Simulation summary

## N₂O (dinitrogen oxide) (Pnma, orthorhombic), P = 8 GPa
r²SCAN+D3(BJ) results
computed band gap: 5.77 eV

## AlB₄N₃P₂ (R3m, rhombohedral)
evGW@r²SCAN results
computed band gap: 1.66 eV